Crystal; Case; Theory; Remark; ¹⁷O quadrupolar coupling constant C_Q [MHz]
InGaZnO₄ quenched into the amorphous state at 3 K ps⁻¹; "O atom (bonded to 1 In, 1 Ga and 2 Zn; 2.64 Å from the defect) at an O vacancy holding one H (charge -1; as H on metal; the missing O was bonded to 2 In and 1 Zn; nearest metals Zn at 1.4 Å, Ga at 1.5 Å, In at 2.4 Å, Zn at 2.9 Å and Zn at 3.5 Å)"; HSE06 on r2SCAN geometries; "such values missed their lab check; a learned potential made the glass; metals trap two of the electrons, and in HSE06 such forms are almost never as stable as charge +1"; 2.52